Calculated properties

At the DFT (LDA) level, AlIr2TaSr [I-4m2, tetragonal] shows a volume of 19.2 Å³ per atom. At the SevenNet-0 (machine-learned potential) level, GaNb [Cmcm, orthorhombic] (-0.5% biaxial strain in the (010) plane) shows a volume of 16.6 Å³ per atom. According to DFT-PBEsol, CdSrOTe [Cmc21, orthorhombic] has a volume of 25.7 Å³ per atom. According to DFT-PBEsol, AlIn2Sc [P4/mmm, tetragonal] has a volume of 20.2 Å³ per atom.